Calculated properties

r²SCAN run on Lu₃Au₃Sb₄ in I-43d, #220 finished: E(VB) − E(VB−1) = 0.00 eV
r2SCAN+rVV10 run on CH₁₀AlFN₂O₆P₂ in Cmcm, #63 finished: E(VB) − E(VB−1) = 0.00 eV